{"formula": "La₂Sc₃In₂N₇", "sg": "R3m", "case": "using the Y₂Sc₃In₂N₇ cell parameters", "xc": "HSE06 hybrid DFT", "calculated E_g^dir [eV]": 1.613}
{"formula": "Mg3ZnO4", "sg": "Cmmm", "case": "-1% biaxial strain in the (001) plane", "xc": "HSE06 hybrid DFT", "calculated E_g^dir [eV]": 5.448}